First-principles data

| Compound | Functional | Remark | log10 rate constant (cm3 molecule-1 s-1, 100 °C, high-P limit) | log10 rate constant (cm3 molecule-1 s-1, 200 °C, high-P limit) | log10 rate constant (cm3 molecule-1 s-1, 300 °C, high-P limit) | log10 rate constant (cm3 molecule-1 s-1, 400 °C, high-P limit) |
|---|---|---|---|---|---|---|
| vapor-phase conversion of HfCl4 to Hf(CH3CH(CH3)O)Cl3 by protonolysis with CH3CH(CH3)OH (byproduct HCl) | transition-state theory with Eckart tunneling on ωB97M-V//ωB97X-D3(BJ) | this method missed its lab check on rates | -13.7 | -13.9 | -14.0 | -14.1 |
| gas-phase ligand exchange Sb(N(CH3)2)3 + Si2H6 → SbH(N(CH3)2)2 + CH3N(CH3)SiH2SiH3 | transition-state theory with Eckart tunneling on PW6B95-D3(BJ)//ωB97X-D3(BJ) | not checked against measurements | -22.6 | -21.1 | -20.1 | -19.3 |